[scalar-relativistic MP2] an isolated pair of neutral Si and Ar atoms, lowest electronic state found, spin-unrestricted (remark: unlike r2SCAN's): net number of unpaired electrons at 0.45 Å = 2, net number of unpaired electrons at 0.5 Å = 2, net number of unpaired electrons at 0.6 Å = 2, net number of unpaired electrons at 0.7 Å = 2, net number of unpaired electrons at 0.8 Å = 2
[PBEsol ΔSCF on r2SCAN+rVV10 geometries] clean RuAl(110), Cl atom (in AlCl2; bonded to Al) of reacted AlCl3 (split into AlCl2 (on Ru) and Cl (on Al and Ru)), surface coverage 1.00 nm⁻² (remark: its lab check passed, but had no case like this; other products may be lower): chlorine 2p3/2 electron binding energy below the Fermi level after calibration against a single experimental peak = 198.46 eV
[r2SCAN + a Boltzmann size-effect model] Pd2YSi2 (I4/mmm), (110) surface orientation, in-plane transport direction orthogonal to [1-11], no grain boundaries, purely diffuse surface scattering (remark: not checked against measurements; its bulk resistivity comes from a calculation that missed its lab check): thin-film resistivity at 295 K and 5 nm thickness = 27.8 micro-ohm cm, thin-film resistivity at 295 K and 10 nm thickness = 22.7 micro-ohm cm, thin-film resistivity at 295 K and 20 nm thickness = 20.0 micro-ohm cm
[r2SCAN with HSE06 band edges] zinc-blende CdS (F-43m), Na on Cd's site, with the pure elements as reservoirs (remark: not checked against measurements): E_form (EF at midgap) = 0.33 eV, most stable charge state with the Fermi level at midgap = -1 e
[ωB97X-D3(BJ)] homogeneous gas-phase conversion of TiCl4 to Ti(N(CH3)2)Cl3 by ligand exchange with Al(N(CH3)2)3 releasing Al(N(CH3)2)2Cl: ΔrS(298 K, 1 bar) = 36.9 J/(mol K), ΔZPVE from reactants to products = 0.5 kJ mol⁻¹
[HSE] Ir7Mg4As6 (Im-3m), crystal structure from r2SCAN: resistivity–mean free path product, constant-λ approximation = 29.0 ×10⁻¹⁶ Ω m²
[r2SCAN ΔSCF on r2SCAN+rVV10 geometries] bare Ru(0001) slab, C atom (bonded to 3 H and C) of intact adsorbed acetylacetone (enol), surface coverage 0.99 nm⁻² (remark: not checked against measurements): core-level C 1s binding-energy shift (relative to C bonded to 3 H and C in gaseous Hacac, 1.49 Å from its heavy neighbour, after adding the adsorbate-free surface's work function) = -1.35 eV, initial-state part of the C 1s shift (relative to C bonded to 3 H and C in gaseous Hacac, 1.49 Å from its heavy neighbour, after adding the adsorbate-free surface's work function) = 1.36 eV, final-state (screening) part of the C 1s shift (relative to C bonded to 3 H and C in gaseous Hacac, 1.49 Å from its heavy neighbour, after adding the adsorbate-free surface's work function) = -2.71 eV
[r2SCAN+rVV10] borophosphosilicate glass with three B and two P to 14 Si (modelled as Si28B6P4O75), reaction P-O + H2O → P-OH + H-O of one molecule with one P-O bond, at one 1.57 Å bond picked for a low transition state, with the attacked P bonded to 4 O, and the leaving O to 1 P and 1 Si at an angle of 128° to the bond (remark: this method missed its lab check on reaction energies; the glass is a bond-switching model): change in Gibbs free energy on reaction at 1 bar per gaseous species and 25 °C = 0.23 eV, change in Gibbs free energy on reaction at 1 bar per gaseous species and 400 °C = 0.84 eV, change in Gibbs free energy on reaction at 1 bar per gaseous species and 900 °C = 1.61 eV
[r2SCAN on r2SCAN+rVV10 geometries] (0001) surface of 4H-SiC with every top-layer Si atom terminated by a single OH (remark: an idealized termination): ion-clamped dielectric constant in the middle of a thin slab, in the out-of-plane direction = 6.6
[r2SCAN+rVV10] 4-atom W cluster on the TiN(111) surface terminated with a monolayer of F substituting for the next N layer (remark: a lower structure may have been missed; an idealized termination; this method missed its lab check; reactions weren't searched for, so a lower one may exist): energy difference E(surface bonds broken) − E(lowest intact form) = -7.31 eV
[r²SCAN] W (Im-3m), in tension along [221], other stresses relaxed: [1-10] lateral strain at a longitudinal tensile strain of 15% = -3.1 %, [1-10] lateral strain at a longitudinal tensile strain of 17.5% = -3.2 %, [1-10] lateral strain at a longitudinal tensile strain of 20% = -3.2 %, [1-10] lateral strain at a longitudinal tensile strain of 22.5% = -3.3 %, [1-10] lateral strain at a longitudinal tensile strain of 25% = -3.4 %, [1-10] lateral strain at a longitudinal tensile strain of 27.5% = -3.5 %
[detailed balance with unit sticking on optB88-vdW//rev-vdW-DF2] Ir(CH2CHCH2)3 adsorbed on Al/Ir-terminated IrAl(110) (remark: the same calculation in rev-vdW-DF2 missed its lab check on binding energies): log10 k_des (s⁻¹) at 200 °C = 10.5, log10 k_des (s⁻¹) at 300 °C = 11.8, log10 k_des (s⁻¹) at 400 °C = 12.7
[RPBE] In ad-cluster of 6 atoms on Ta(110), before reaction with the surface (remark: the same calculation in r2SCAN+rVV10 missed its lab check; a larger cell may hold a lower, longer shape): energy of the heaped or upright form less the flat-lying form = 0.60 eV
[ωB97M-V//ωB97X-D3(BJ)] gas-phase dissociation SiH3(OEt)⁺ → SiH3 + OEt⁺ (rearranged) (remark: not checked against measurements): energy change on dissociation at 0 K = 1.06 eV
[rev-vdW-DF2//r2SCAN+rVV10] model SiOCH: methylated a-SiO2, 2.8 Si-CH3 nm⁻², 1.4 OH nm⁻², inhibitor layer of butyltrihydroxysilane (bound by Si(nBu)(OH)3 → SiC4H11O3* + H*, opening a bond of the surface), in-plane cell area 1.45 nm² (remark: r2SCAN+rVV10 missed its lab check on layers' densities and losses; one patch of a glass that a learned potential made; the slab may have a lower form): stepwise reaction energy per added molecule for a coverage increase from 0 to 0.7 molecules/nm² = -1.54 eV, stepwise reaction energy per added molecule for a coverage increase from 0.7 to 1.4 molecules/nm² = -1.71 eV, stepwise reaction energy per added molecule for a coverage increase from 1.4 to 2.1 molecules/nm² = -1.59 eV, stepwise reaction energy per added molecule for a coverage increase from 2.1 to 2.8 molecules/nm² = -1.35 eV
[ωB97M-V/SMD//B3LYP-D4] the third intermediate in the aqueous oxidation of the Ge-Sn bond of GeF3-SnH3 (a cluster model of GeSn) by peracetic acid, 3 further explicit waters, etchant at 1 mol/L, multistep oxidation; at this point: with the bond broken and nothing in its place: IAO charge on the central Ge atom = 1.00 e, IAO partial charge of the leaving tin atom = 1.02 e
[HSE] Ga DB (As_2O back-bonded) near Al2O3/In0.5Ga0.5As(001) with cation termination, site in In0.5Ga0.5As, distance to interface 2 = 0.3 Å, lower (001) face terminated by cations, next to Al2O3 (remark: one site in one model; one charge is only metastable; this method failed its lab check on Si and SiC): E(+1/0) − EV, with EV of In0.5Ga0.5As = 1.17 eV
[r²SCAN] InGaZnO4 (amorphous, low density, 5.24 g/cm³), O atom (bonded to 3 Ga at 1.85 to 1.89 Å), sample 8, generated by quenching, no defect introduced (remark: such values missed their lab check; a learned potential made the glass): ¹⁷O NMR quadrupolar coupling parameter C_Q = 5.75 MHz, electric field gradient asymmetry parameter = 0.08
[RPBE-D3//r2SCAN+rVV10] HCOOH on the bare (110) surface of rutile TiO2, adsorbed as the whole molecule, 0.87 per square nanometre (remark: depends on the slab's thickness; at best metastable, as a reacted form is lower in r2SCAN+rVV10): adsorption energy, defined as E(adsorbate/surface) − E(surface) − E(free adsorbate) = -1.04 eV
[CCSD(T)//ωB97X-D3(BJ)] gas-phase reaction e + Mo(O)HCl → Mo(O)H + Cl⁺ + 2e (remark: not checked against measurements; some of this molecule's thresholds have a large triples correction): thermochemical onset at 0 K = 17.58 eV
[r2SCAN+rVV10] tantalum- and nitrogen-doped tetragonal HfO2 (space group P42/nmc) with Ta on 12.5% of the cation sites and N on 6.25% of the anion sites, no applied stress, one SQS realization with cell contents Hf28Ta4O60N4 (remark: the tetragonal cell is distorted, and is tetragonal only on average): mean qB(Ta) = 2.90 e, mean qB(Hf) = 2.73 e, mean qB(O) = -1.36 e, mean qB(N) = -1.66 e
[r2SCAN ΔSCF on r2SCAN+rVV10 geometries] hydroxylated monoclinic HfO2(-111), with 2.3 terminal OH and 2.3 bridging OH per nm², surface O atom (bonded to Hf, and to Mo of the adsorbate; 0.7 Å above the adsorbate-free surface's top heavy atom) beside the adsorbed product of the step O-MoF5* + H2O → O-MoF4(OH)* + HF (earlier: MoF6 binds at O-H and loses F as HF), coverage 0.76 per nm² (remark: its lab check passed, but had no case like this; the product may have lower forms; less sure, as electrons probably drifted into a level that the hole pulls down): O 1s core-level binding energy (CLBE, from the surface's pre-adsorption vacuum level, aligned to one measured peak) = 537.03 eV, O 1s binding energy shift relative to the substrate peak = 1.82 eV, relaxation contribution to the O 1s chemical shift with respect to the substrate peak = -0.23 eV
[r2SCAN+rVV10] amorphous SiC:H with a hydrogen content of 42 at.% (simulation cell Si40C44H60), reaction Si-H + NH3 → Si-NH2 + H2 of one molecule with one Si-H bond, at one 1.48 Å bond picked as typical, with the attacked Si bonded to 1 H, 1 C and 2 Si, and the leaving H to 1 Si, before the molecule comes (remark: the glass is a bond-switching model): partial charge of the attacked silicon from Bader analysis = 1.09 e, Bader effective charge of the departing H atom = -0.66 e
[r²SCAN] V_O near the a-HfO2/a-In2O3 interface, 1.0 Å into the amorphous HfO2 from interface 1, total charge 0, reaction: the O vacancy + H2 → 2 H on its cations (remark: one path at one site in one model; an end point may not be fully relaxed; may include a change elsewhere in the stack; more than one step, with one saddle converged; the path dips below its end; only H's modes are counted; not checked against measurements): change in forward barrier height due to zero-point energy, for hydrogen = -0.085 eV, zero-point energy correction to the forward activation energy, with deuterium = -0.060 eV, zero-point vibrational energy correction to the reverse activation barrier, ordinary hydrogen (¹H) = -0.019 eV, ΔE_ZPE,rev (D) = -0.014 eV, zero-point vibrational energy (ZPVE) correction to the energy of reaction, with H = -0.066 eV, ZPE(final state) − ZPE(initial state), D isotope = -0.047 eV
[ωB97X-D3(BJ)] product complex of the gas-phase silylation Cu(Me-amd) + Si2H6 → Cu(SiH3) + SiH3N(C(CH3)(NCH3))(CH3), singlet; Me-amd: N,N'-dimethylacetamidinate: Cu–N separation for the bond that undergoes scission in the reaction = 1.97 angstrom, copper-nitrogen bond order from Mayer analysis for the bond that the reaction breaks = 0.50, length of the Si-Si bond cleaved in the reaction = 4.23 angstrom, Mayer bond order of the breaking Si–Si bond = 0.00, r_Cu–Si (bond formed during the reaction) = 2.28 angstrom, Mayer bond index of the Cu-Si bond that the reaction creates = 0.98
[PW6B95-D3(BJ)//ωB97X-D3(BJ)] the reactant complex of the gas-phase ligand exchange RuF5 + Zn(C2H5)2 → Ru(C2H5)F4 + Zn(C2H5)F, quartet (remark: not checked against measurements; spin-contaminated): ΔH_298 with respect to the isolated reactants = -190.9 kJ mol⁻¹
[r²SCAN] vacant O site near the boundary between HfO2/SiO2 and a Si0.75Ge0.25(001) layer constrained to the in-plane Si lattice constant, 0.3 Å into the Si0.75Ge0.25 from interface 1, the upper (001) face of Si0.75Ge0.25 against SiO2, total charge 0, reaction: Si-Si + NH3 → Si-NH2 + H-Si (remark: one path at one site in one model; only H's modes are counted; not checked against measurements): change in forward barrier height due to zero-point energy, for hydrogen = -0.197 eV, zero-point energy correction to the forward activation energy, with deuterium = -0.139 eV, zero-point vibrational energy correction to the reverse activation barrier, ordinary hydrogen (¹H) = -0.060 eV, ΔE_ZPE,rev (D) = -0.043 eV, zero-point vibrational energy (ZPVE) correction to the energy of reaction, with H = -0.136 eV, ZPE(final state) − ZPE(initial state), D isotope = -0.096 eV
[DFT-LDA] sphalerite-type GaN with La occupying 8.33% of the cation sublattice, no applied stress, one SQS realization with cell contents Ga44La4N48 (remark: not checked against measurements): lattice parameter a = 4.539 angstrom
[DFT-LDA] sphalerite-type AlN with Dy occupying 4.17% of the cation sublattice, no applied stress, one SQS realization with cell contents Al46Dy2N48 (remark: not checked against measurements): ΔE vs. wurtzite (B4) = 51.5 meV per formula unit
[HSE06 on r2SCAN geometries] amorphous gallium-zinc oxide (1:2 Ga:Zn), O atom (bonded to 4 Zn; 3.61 Å from the defect) at interstitial H (charge -1; as a hydroxyl; nearest metals Ga at 2.3 Å, Ga at 2.5 Å, Ga at 2.6 Å, Zn at 3.1 Å and Zn at 3.1 Å) (remark: such values missed their lab check; a learned potential made the glass; metals trap two of the electrons, and in HSE06 such forms are almost never as stable as charge +1): ¹⁷O NMR quadrupolar coupling parameter C_Q = 5.35 MHz
[r²SCAN] a-In2O3 with interstitial H (remark: a learned potential made the glass; probably too shallow; leaves out levels buried in the valence band): standard deviation over sites of the occupied Kohn-Sham level of H, charge -1 = 0.13 eV
[r2SCAN with HSE06 band edges + a polaron self-interaction correction] ZrO2 (Pca2_1), hydrogen on the oxygen site, 4a site, nearest neighbours 3 Zr + 1 O, d_avg = 2.23 Å (remark: the carriers may be the host's own; a charge may not be stable; the host's gap may be too narrow; the carriers probably lie mostly on the host's atoms; this method missed its lab check): trap level Et − Ev (+1/0) = 4.74 eV, trap depth Ec − Et (+1/0) = 0.76 eV, trap level Et − Ev (0/−1) = 4.81 eV, trap depth Ec − Et (0/−1) = 0.69 eV